Simulation summary

## Ti$_{2}$ZrMoS$_{8}$ [C2/m, no. 12]
r2SCAN+rVV10 results
ΔH$_{f}$: -1.42 eV per atom

## Ta4Co5 [I4/mmm]
EAM (force field) results
mean atomic volume: 13.4 Å³ per atom

## Al2SiO5 [Pnnm], Cu substituting for Si, 1 in 4
HSE results
calculated largest energy gap near the Fermi level: 3.948 eV
calculated E$_{LUMO}$ − E$_{HOMO}$: 1.778 eV
total spin magnetic moment of the cell: 3 μ_B
highest spin moment of any atom: 1.158 μ_B
observed: undoped Al2SiO5 (andalusite, Pnnm): band gap = 9.2 eV (300 K, normal-incidence specular reflectance)

## Mg3RuPd2Sn3 [P-62m], (10-10) surface, 6.6 Å film
r²SCAN results
DOS near E$_{F}$ (about ±0.2 eV): 0.558 states/eV per atom

## TiSiC$_{2}$ [P6$_{3}$mc, no. 186], gallium substitutional on silicon, 1 of 8 replaced
r²SCAN results
lattice parameter along the a axis: 3.260 Å
unit cell dimension c: 10.26 Å
mean distance between the dopant and its 4 nearest neighbours: 2.042 Å
relative change in mean atomic volume: 0.875 %

## Cu$_{5}$PdAu$_{6}$In$_{4}$ [Fmmm, no. 69]
r²SCAN results
average distance d$_{avg}$ from Cu to the 12 nearest atoms: 2.845 Å

## HfZrMo$_{2}$O$_{10}$ [P$\bar{1}$, no. 2]
r2SCAN+D3(BJ) results
remark: doubtful
directional harmonic mean hole mass ⟨1/m$_{h}$*⟩⁻¹: 0.630 mₑ

## monoclinic BiAl2BO6 [C2, No. 5]
SevenNet-0 (machine-learned potential) results
elastic Debye temperature θ$_{D}$: 393.8 K

## SrCa$_{3}$Sn$_{2}$O$_{8}$ [Amm2, no. 38]
rigid-ion Morse (force field) results
remark: doubtful: the cell and its end members may not have kept one structure
alloy formation enthalpy from the I4/mmm parent compounds Sr$_{2}$SnO$_{4}$ and Ca$_{2}$SnO$_{4}$: 9.253 meV/atom

## Ta6VFe [I4/mmm], neutral Fe vacancy, 32-atom cell
GGA-PBEsol results
DOS near E$_{F}$ (about ±0.4 eV): 1.092 states/eV per atom

## Nb$_{7}$Mo$_{5}$ [Cmmm, no. 65], vanadium substitutional on molybdenum (next to 4 Mo and 4 Nb), 1 of 10 replaced
r²SCAN results
lattice parameter along the a axis: 6.474 Å
b-axis length: 19.39 Å
unit cell dimension c: 3.215 Å
mean distance between the dopant and its 8 nearest neighbours: 2.756 Å
relative change in mean atomic volume: -0.539 %

## Ir$_{4}$AlIn$_{2}$Sn$_{3}$ [P2/m, no. 10]
OFR2 results
remark: doubtful: it includes the strain energy of another functional's geometry
ΔH$_{f}$: -0.32 eV per atom

## Cu$_{2}$SiS$_{3}$ [Imm2, no. 44]
LDA results
remark: doubtful: the gap is so narrow that the bands may be inverted
conduction-band effective mass: 0.38 mₑ

## Ba$_{2}$MgAu [P4/mmm, no. 123]
PET-OMat-S (machine-learned potential) results
remark: without LO-TO splitting
highest phonon wavenumber at q = 0 (without LO–TO splitting): 142 1/cm

## Na$_{2}$PdSe$_{2}$ [Cmc2$_{1}$, no. 36], chlorine substitutional on selenium (site 2 of 2), 12.5% Cl substitution
GGA-PBEsol results
remark: doubtful
total spin magnetic moment of the cell: 0.333 μ_B
highest spin moment of any atom: 0.075 μ_B

## Cs2PdTe2 [Pbam], Ga substituting for Pd, 1 in 8
r2SCAN+SOC results
remark: doubtful: it includes the strain energy of another functional's geometry
substitutional energy: 1.29 eV